Computed values

r2SCAN meta-GGA gives La3Si2 [P4/mbm, no. 127] a proportion of the equilibrium crystal habit covered by {001} faces of 4.4 %.